DFT results

At the r2SCAN meta-GGA level, the (10-10) surface plane of rhombohedral Mg4IrRh3 intermetallic in R-3m (t_film = 3.8 Å) shows a density of states within about 0.2 eV of the Fermi energy of 0.844 states/eV per atom. At the r2SCAN meta-GGA level, the (110) surface plane of cubic tungsten mononitride (WN) in Pm-3m (t_film = 3.9 Å) shows a density of states within about 0.2 eV of the Fermi energy of 0.705 states/eV per atom. According to GGA-PBEsol, the (100) surface plane of tetragonal Rb2RuCl5Br in I4mm (t_film = 14.1 Å) has a density of states within about 0.2 eV of the Fermi energy of 0.680 states/eV per atom, a spin polarization ratio near the Fermi energy of -99.97 % and a largest local magnetic moment (spin contribution) of 1.344 Bohr magnetons. At the HSE06 hybrid DFT level, orthorhombic ScZr2Bi intermetallic in Cmcm shows a density of states within about 0.2 eV of the Fermi energy of 0.747 states/eV per atom. At the GGA-PBEsol level, the (10-10) surface plane of hexagonal yttrium manganese aluminum silicide Y3MnAl3Si2 in P-62m (t_film = 17.7 Å) (remark: not the ground state) shows a density of states within about 0.2 eV of the Fermi energy of 0.596 states/eV per atom, a spin polarization ratio near the Fermi energy of -50.44 % and a largest local magnetic moment (spin contribution) of 2.386 Bohr magnetons. At the r2SCAN+rVV10 level, the (001) surface plane of tetragonal CoPt2 intermetallic in I4_1/amd (t_film = 22.9 Å) shows a density of states within about 0.2 eV of the Fermi energy of 0.870 states/eV per atom, a spin polarization ratio near the Fermi energy of -42.22 % and a largest local magnetic moment (spin contribution) of 2.320 Bohr magnetons. According to PBEsol+SOC, a (001) film of MgY2Se3 (about 9 Å thick (on the ordered crystal's own axes)) has a density of states within about 0.2 eV of the Fermi energy of 0.538 states/eV per atom. According to HSEsol, a thin (100)-oriented layer of indium telluride In2Te (≈9 Å thick, In → Ag substitution at the outermost In sites) has a density of states within about 0.2 eV of the Fermi energy of 0.312 states/eV per atom. At the r2SCAN meta-GGA level, the (001) surface plane of orthorhombic Ta2W intermetallic in Cmcm (t_film = 9.2 Å) shows a density of states within about 0.2 eV of the Fermi energy of 0.885 states/eV per atom. According to vdW-DF3-opt1, the (010) surface plane of orthorhombic ruthenium chromium phosphide RuCrP2 in Pmc2_1 (t_film = 12.2 Å) has a density of states within about 0.2 eV of the Fermi energy of 0.999 states/eV per atom. At the r2SCAN meta-GGA level, the (110) surface plane of tetragonal hafnium tantalum carbide HfTaC2 in P4/nmm (t_film = 9.0 Å) shows a density of states within about 0.2 eV of the Fermi energy of 0.204 states/eV per atom. At the rVV10 level, IrSnSe4 in C2/m shows a density of states within about 0.2 eV of the Fermi energy of 0.676 states/eV per atom, an arithmetic mean of the Voigt and Reuss shear moduli of 15.47 GPa, a polycrystalline Young's modulus (Hill) of 41.72 GPa and a Poisson's ratio νH in the Hill approximation of 0.348. At the vdW-DF-cx level, the (100) surface plane of tetragonal MgPt2Al intermetallic in I4/mmm (t_film = 10.2 Å) shows a density of states within about 0.2 eV of the Fermi energy of 0.417 states/eV per atom. According to GGA-PBEsol, the (100) surface plane of tetragonal SrAu2ZnSn intermetallic in I-4m2 (t_film = 6.6 Å) (remark: doubtful) has a density of states within about 0.2 eV of the Fermi energy of 0.531 states/eV per atom. According to HSEsol, the (100) surface plane of tetragonal tantalum niobium germanide TaNb2Ge2 in P4/mbm (t_film = 10.2 Å) has a density of states within about 0.2 eV of the Fermi energy of 0.393 states/eV per atom. At the r2SCAN meta-GGA level, the (10-10) surface plane of trigonal LaScNi2Ga2 intermetallic in P-3m1 (t_film = 7.4 Å) (remark: doubtful: the cells may differ in a second way, such as a distortion that only some of them made, so their differences needn't come from the stated change) shows a density of states within about 0.2 eV of the Fermi energy of 0.590 states/eV per atom.